Calculated properties

Q: What does collision-limit rate theory on PW6B95-D3(BJ)//ωB97X-D3(BJ) give for the gas-phase ligand exchange CuI + TiCl4 → CuCl + TiCl3I (remark: not checked against measurements; no saddle was found, and the real rate may be far lower; one step's saddle wasn't found in DFT)?
A: The upper bound on log10(k∞/cm³ molecule⁻¹ s⁻¹) at 100 °C is -16.5, the upper bound on log10(k∞/cm³ molecule⁻¹ s⁻¹) at 200 °C is -14.9, the upper bound on log10(k∞/cm³ molecule⁻¹ s⁻¹) at 300 °C is -13.9 and the upper bound on log10(k∞/cm³ molecule⁻¹ s⁻¹) at 400 °C is -13.2.

Task: estimate the collision-limit rate theory on CCSD(T)//ωB97X-D3(BJ) result for the protonolysis reaction WO(NH2)F3(g) + NH3(g) → WO(NH2)2F2(g) + HF(g) (remark: the same calculation in ωB97M-V missed its lab check on rates; no saddle was found, and the real rate may be far lower).
Answer: upper bound on log10(k∞/cm³ molecule⁻¹ s⁻¹) at 100 °C -14.2, upper bound on log10(k∞/cm³ molecule⁻¹ s⁻¹) at 200 °C -13.3, upper bound on log10(k∞/cm³ molecule⁻¹ s⁻¹) at 300 °C -12.6 and upper bound on log10(k∞/cm³ molecule⁻¹ s⁻¹) at 400 °C -12.1

Q: What does collision-limit rate theory on PBE0-D3(BJ)//ωB97X-D3(BJ) give for the protolysis reaction HfF4(g) + (CH3)3CNH2(g) → Hf((CH3)3CNH)F3(g) + HF(g) (remark: the same calculation in ωB97M-V missed its lab check on rates; no saddle was found, and the real rate may be far lower)?
A: The upper bound on log10(k∞/cm³ molecule⁻¹ s⁻¹) at 100 °C is -23.2, the upper bound on log10(k∞/cm³ molecule⁻¹ s⁻¹) at 200 °C is -20.5, the upper bound on log10(k∞/cm³ molecule⁻¹ s⁻¹) at 300 °C is -18.7 and the upper bound on log10(k∞/cm³ molecule⁻¹ s⁻¹) at 400 °C is -17.5.

Q: What does collision-limit rate theory on r2SCAN-D4//ωB97X-D3(BJ) give for the gas-phase ligand-exchange reaction TaH3F2 + AlH3 → TaH4F + AlH2F (remark: not checked against measurements; no saddle was found, and the real rate may be far lower; the pair may be trapped as a complex)?
A: The upper bound on log10(k∞/cm³ molecule⁻¹ s⁻¹) at 100 °C is -15.2, the upper bound on log10(k∞/cm³ molecule⁻¹ s⁻¹) at 200 °C is -13.6, the upper bound on log10(k∞/cm³ molecule⁻¹ s⁻¹) at 300 °C is -12.6 and the upper bound on log10(k∞/cm³ molecule⁻¹ s⁻¹) at 400 °C is -11.8.

Task: estimate the collision theory for hard spheres 5 Å across result for the gas-phase ligand exchange Hf(N(CH3)2)3Cp + AlH3 → HfH(N(CH3)2)2Cp + AlH2(N(CH3)2) (remark: not checked against measurements; no saddle was found, and the real rate may be far lower; one step's saddle wasn't found in DFT; the pair may be trapped as a complex).
Answer: upper bound on log10(k∞/cm³ molecule⁻¹ s⁻¹) at 100 °C -9.4, upper bound on log10(k∞/cm³ molecule⁻¹ s⁻¹) at 200 °C -9.3, upper bound on log10(k∞/cm³ molecule⁻¹ s⁻¹) at 300 °C -9.3 and upper bound on log10(k∞/cm³ molecule⁻¹ s⁻¹) at 400 °C -9.3

Task: estimate the collision-limit rate theory on CCSD(T)//ωB97X-D3(BJ) result for the gas-phase ligand-exchange reaction TaH2Cl3 + AlH3 → TaH3Cl2 + AlH2Cl (remark: not checked against measurements; no saddle was found, and the real rate may be far lower; the pair may be trapped as a complex).
Answer: upper bound on log10(k∞/cm³ molecule⁻¹ s⁻¹) at 100 °C -9.4, upper bound on log10(k∞/cm³ molecule⁻¹ s⁻¹) at 200 °C -9.3, upper bound on log10(k∞/cm³ molecule⁻¹ s⁻¹) at 300 °C -9.3 and upper bound on log10(k∞/cm³ molecule⁻¹ s⁻¹) at 400 °C -9.2

Task: estimate the collision-limit rate theory on CCSD(T)//ωB97X-D3(BJ) result for the gas-phase reaction SnCl2 + CH3CH(CH3)OH → Sn(CH3CH(CH3)O)Cl + HCl (remark: the same calculation in ωB97M-V missed its lab check on rates; no saddle was found, and the real rate may be far lower).
Answer: upper bound on log10(k∞/cm³ molecule⁻¹ s⁻¹) at 100 °C -16.4, upper bound on log10(k∞/cm³ molecule⁻¹ s⁻¹) at 200 °C -15.3, upper bound on log10(k∞/cm³ molecule⁻¹ s⁻¹) at 300 °C -14.5 and upper bound on log10(k∞/cm³ molecule⁻¹ s⁻¹) at 400 °C -14.0

Task: estimate the collision-limit rate theory on PBE0-D3(BJ)//ωB97X-D3(BJ) result for the gas-phase ligand exchange Mo((CH3)3CN)2Cl2 + BH3 → MoH((CH3)3CN)2Cl + BH2Cl (remark: not checked against measurements; no saddle was found, and the real rate may be far lower; the pair may be trapped as a complex).
Answer: upper bound on log10(k∞/cm³ molecule⁻¹ s⁻¹) at 100 °C -11.8, upper bound on log10(k∞/cm³ molecule⁻¹ s⁻¹) at 200 °C -11.0, upper bound on log10(k∞/cm³ molecule⁻¹ s⁻¹) at 300 °C -10.4 and upper bound on log10(k∞/cm³ molecule⁻¹ s⁻¹) at 400 °C -10.1